First-principles data

At the transition-state theory on HSE06-D3(BJ)//r2SCAN+rVV10 level, the reaction Ru(tmm)(CO)3 → Ru(tmm)(CO)2* + CO (Ru(tmm)(CO)3 = tricarbonyl(trimethylenemethane)ruthenium) at a full inhibitor layer of pivalic acid (bound by tBuCOOH + OH* → C5H9O2* + H2O; 0.7 per nm²) on methyl-functionalized amorphous SiO2 (model of SiOCH) with 2.8 Si-CH3/nm² and 1.4 OH/nm² (1.45 nm² cell, gas at 10 Pa) (remark: not checked against measurements; a spectator ligand has slipped on or left its metal; from a constrained structure, not a true saddle; one patch of a glass that a learned potential made; the constraint may raise the top; the slab may have a lower form; the true top may be higher; with estimated vibrations) shows a log10(k/s⁻¹) from the adsorbed state at 250 °C of -9.8.